First-principles data

In3Bi3Se3S5 in P1 by LDA (remark: doubtful: it includes the strain energy of another functional's geometry) → mixing energy relative to In3Bi3Se8 and In3Bi3S8 in the R-3m structure 3.282 meV per atom
Tl2HgSnTe4 in I-42m, (100) surface, 16.8 Å film by r²SCAN → valence band maximum below the vacuum level 5.41 eV